{"formula": "La4H3F9", "sg": "Cm, monoclinic", "xc": "r2SCAN meta-GGA", "computed Eg [eV]": 4.4}
{"formula": "Mg2La2BiSbO", "sg": "Cmcm, orthorhombic", "xc": "MACE-MPA-0 (machine-learned potential)", "formation enthalpy [eV per atom]": -1.3}
{"formula": "InAl2P2Sb", "sg": "Cm", "xc": "r2SCAN meta-GGA", "formation enthalpy [eV per atom]": -0.5}
{"formula": "Li3Ba2NbN4", "sg": "C2/c, monoclinic", "xc": "r2SCAN meta-GGA", "cell volume per atom [A^3/atom]": 15}